Calculated properties

In1 Mg2 Ta1 (space group P4/mmm) by GGA-PBEsol => cell volume per atom 19.1 Å3/atom
Bi1 Li1 Sr1 (space group P63/mmc) by AM05 (remark: doubtful) => electron effective mass 0.05 mₑ
M-type LuTaO4, uniaxial strain ε = -1.5% along [001] by r²SCAN => distance from tantalum to the furthest atom in its first coordination sphere 1.939 Å, mean transverse strain ε_trans 0.476 %
Cd1 Hf1 O3 (space group R-3), +1.6% isotropic strain within the (10-10) plane by PET-OMAD-S (machine-learned potential) => energy relative to the unstrained structure 3.807 meV/atom, mean in-plane stress (negative in compression) 2.919 GPa
Ir (space group R-3m) by TPSS => electronic DOS in a window of about ±0.2 eV centered on the Fermi energy 1.083 states/eV per atom, average band velocity magnitude at EF 5.299 10⁵ m/s
Hf2 N1 Ti1 (space group Immm) by LDA => calculated bandgap energy 0.00 eV
Be2 Mg2 S1 Se3 (space group P3m1) by GGA-PBEsol => heat of formation -0.99 eV atom⁻¹
Mg4 S1 Te3 (space group R3m) by LDA (remark: doubtful: it includes the strain energy of another functional's geometry) => heat of formation -0.96 eV atom⁻¹
2H-YCuO2 by HSE06 => calculated bandgap energy 3.96 eV [experimental value: YCuO2 (phase not stated): optical gap = 3.5 eV]
Lu2N (space group R-3m) by GGA-PBEsol (remark: without LO-TO splitting) => top zone-centre optical mode 421 cm⁻¹
Hf2 N2 S1 (space group P-3m1), under 6 GPa by HSEsol => calculated bandgap energy 1.65 eV
Al3 Mn1 Rh2 (space group P4/mmm), (001) in-plane biaxial strain of +1.5%, no out-of-plane cell relaxation by LDA (VWN) => net magnetic moment μ 0.36 μB/atom
HfMg (space group P4/nmm), on the lattice of HfCd by HSE06 (remark: doubtful) => average band velocity magnitude at EF 4.870 10⁵ m/s
Cd1 Se4 Sn3 (space group P4/mmm), [100], [001] shear strain component = +3% by PET-OMat-S (machine-learned potential) => lowest zone-center optical phonon frequency (negative if imaginary) -29.84 cm⁻¹
montroydite (HgO) (space group Pnma), +2% biaxial strain in the (001) plane by rVV10 => lowest zone-center optical phonon frequency (negative if imaginary) 36.94 cm⁻¹
CdZn2O3 (space group P3m1) by GGA-PBEsol (remark: without LO-TO splitting) => top zone-centre optical mode 559 cm⁻¹
Nb4 W1 (space group I4/m), (001) in-plane biaxial strain of +1.5%, no out-of-plane cell relaxation by GGA-PBEsol => electronic DOS in a window of about ±0.2 eV centered on the Fermi energy 1.178 states/eV per atom, energy relative to the unstrained structure 10.61 meV/atom, mean in-plane stress (negative in compression) 6.310 GPa
BeCd2Te3 (space group P3m1), +2.4% biaxial strain in the (0001) plane, other dimensions held by r²SCAN => energy relative to the unstrained structure 10.06 meV/atom, mean in-plane stress (negative in compression) 2.060 GPa
Hf1 N4 Nb2 Ta1 (space group P3m1) by PET-OMat-S (machine-learned potential) => cell volume per atom 11.0 Å3/atom
Hf2 S3 Se3 Ti1 (space group R3) by TPSS => calculated direct band gap 0.813 eV
Ca1 Cr1 Mn1 P2 (space group I-4m2) by GGA-PBEsol => elastic stiffness constant C13 56.54 GPa, elastic stiffness constant C33 127.8 GPa, elastic stiffness constant C44 91.53 GPa, maximum atom-resolved spin moment 1.638 μB, polycrystalline Poisson's ratio ν (Hill average) 0.200, longitudinal wave velocity of the polycrystalline aggregate 6.670 km/s
FeRuSi8 (space group Cmmm) by LDA (remark: doubtful: it includes the strain energy of another functional's geometry) => heat of formation -0.24 eV atom⁻¹
CaZn5O6 (space group C222) by RS-DDH+SOC => calculated direct band gap 3.530 eV
Al1 Ga4 In1 N6 (space group P3m1) by r²SCAN => cell volume per atom 11.9 Å3/atom
Ge2 Pb1 Si2 (space group Imm2) by LDA => electronic DOS in a window of about ±0.2 eV centered on the Fermi energy 0.087 states/eV per atom
As2 Ba1 Ca1 Li2 (space group P-3m1) by HSE06 => calculated bandgap energy 1.23 eV
Ba1 Ca2 Pt1 Sr1 (space group P4/mmm) by HSE06 (remark: doubtful: it includes the strain energy of another functional's geometry) => heat of formation -0.43 eV atom⁻¹
SrInClBr2 (space group P21/m), -1.2% biaxial strain in the (001) plane by r²SCAN (remark: without LO-TO splitting) => top zone-centre optical mode 190 cm⁻¹
Ba2 Bi1 O6 Sn1 (space group Fm-3m) by LDA (VWN) => electronic DOS in a window of about ±0.2 eV centered on the Fermi energy 0.112 states/eV per atom
Mn1 Nb2 (space group I4/mcm) by GGA-PBEsol => electronic DOS in a window of about ±0.2 eV centered on the Fermi energy 1.303 states/eV per atom, spin polarisation in the vicinity of the Fermi level -5.39 %, maximum atom-resolved spin moment 0.525 μB
Tl2CdZnF6 (space group P4/mmm), +1.2% biaxial strain in the (001) plane by SevenNet-0 (machine-learned potential) => cell volume per atom 16.8 Å3/atom
La2 Ru1 Sr1 Y1 (space group P4/mmm) by PBEsol+DMFT => highest long-lived on-site d-electron moment in the paramagnetic (PM) phase 0.052 μB, largest equal-time local magnetic moment of any d shell 1.449 μB, quasiparticle mass enhancement factor m*/mb 1.015